First-principles data

Al3As2Sb (P3m1) (+4.5% shear deformation between [11-20] and [1-100]) was studied in LDA, where its theoretical VBM–CBM gap equals 0.34 eV. BaPbZr2O6 (I4mm) (biaxially strained by +0.8% in the (001) plane) was studied in PBEsol, where its cell volume per atom equals 14.7 Å^3/atom. Within BLYP, W2SO9 (Cmmm) (pressurized to 1.5 GPa) is found to have a cell volume per atom of 13.9 Å^3/atom. Within HSE06@PBE, novgorodovaite (CaCH2O3Cl) (biaxially strained by -0.5% in the (001) plane) is found to have a theoretical direct band gap of 5.284 eV. Within PBEsol, YAlN2 (P3m1) (remark: without LO-TO splitting) is found to have a maximum zone-center phonon frequency (no LO-TO splitting) of 705 cm^-1. aluminum was studied in PBE, where its density of states within about 0.2 eV of the Fermi energy equals 0.388 states/eV per atom, its average Fermi velocity equals 14.99 10⁵ m/s, its arithmetic mean of the Voigt and Reuss shear moduli equals 32.37 GPa, its Hill Young's modulus E_H equals 85.38 GPa, its C11 equals 115.2 GPa and its C12 equals 60.07 GPa. Experimentally, it has a shear modulus of 25 GPa (fcc, 298 K), a Young's modulus of 70 GPa (fcc), a C11 of 106.9 GPa (single crystal, 293 K, ultrasonic) and a C12 of 60.41 GPa (single crystal, 298 K). Within PBEsol, wurtzite ZnS (P63mc) is found to have a lowest zone-centre optic mode frequency (negative when imaginary) of 68.98 cm^-1 and an average high-frequency dielectric constant of 5.991. Experimentally, ZnS (phase not stated) has an electronic permittivity of 5.14 (298 K). anti-Ruddlesden-Popper Ba4Sb2O (I4/mmm) was studied in LDA, where its bulk modulus K equals 45 GPa.